Computed values

Formula, Case, Method, Remark, Vertical level above valence band of 4H-SiC (charge +2 to +1) [eV], Relaxation energy after the vertical transition (charge +2 to +1) [eV], Vertical level above valence band of 4H-SiC (charge +1 to +2) [eV], Relaxation energy after the vertical transition (charge +1 to +2) [eV], Mass-weighted displacement ΔQ between the charge states (+2/+1) [amu^½ Å]
Si_C near the nitrided SiO2/4H-SiC(11-20) interface, "on the 4H-SiC side, 6.8 Å from interface 2, site with 4 Si nearest neighbors", HSE06, one site in one model; one charge is only metastable; this method missed its lab check, 0.21, 0.34, -0.40, 0.28, 1.1